DFT results

1. MnSbF8 (space group P-1): r²SCAN volume 13 Å³/atom
2. trigonal In4Au5Pt (space group P3m1): GGA-PBE D_calc 12.67 g/cm^3, energy above the convex hull of competing phases 17 meV per atom, cohesion energy 3.22 eV per atom, electronic density of states at the Fermi level N(EF) 0.32 per eV per atom
3. hexagonal cesium hexafluorosilicate (space group P6_3mc): r²SCAN clamped-ion permittivity ε∞ computed with the r2SCAN functional 2.05
4. trigonal HfMo2O8 (space group P-3m1): DD-r²SCANH with spin-orbit coupling calculated band gap 6.3 eV
5. cubic Co2MnSc (space group Fm-3m): r²SCAN ΔEf -0.2 eV per atom
6. tetragonal CdTl2SiSe4 (space group I-42m): HSE calculated band gap 1.3 eV
7. rhombohedral RuNiF6 (space group R-3): r²SCAN+rVV10 ΔEf -2.1 eV per atom
8. orthorhombic Ni3Se2S (space group Cmcm): a study of an altermagnet's splitting in HSE06 (with r²SCAN's k-mesh correction) (remark: from a coarse k-mesh) average altermagnetic spin splitting (HSE06) 0.332 eV
9. Mg2NbNi3As3 (space group P3m1): r²SCAN ΔEf -0.5 eV per atom
10. monoclinic Mn3Li2O6 (space group C2/m): r²SCAN volume 10 Å³/atom
11. stannite CoCu2SiS4: r²SCAN D_calc 4.04 g/cm^3, energy above the convex hull of competing phases -14 meV per atom, cohesion energy 4.19 eV per atom; vs observed: density = 3.9764 g/cm³ (tetragonal, calculated from X-ray cell)
12. tetragonal Co2FeMn (space group P4/mmm): r²SCAN ΔEf -0.2 eV per atom
13. orthorhombic ScCuSrSe3 (space group Cmcm): vdW-DF3-opt2 ΔEf -1.5 eV per atom
14. Li3Sc3Nb2C4 (space group R-3m): r²SCAN electronic density of states at the Fermi level N(EF) 0.31 per eV per atom
15. tetragonal HeSiO2 (space group I-42d): PBE0 ΔEf -2.2 eV per atom
16. rhombohedral V2Rb3F9 (space group R3m): r²SCAN+U volume 17 Å³/atom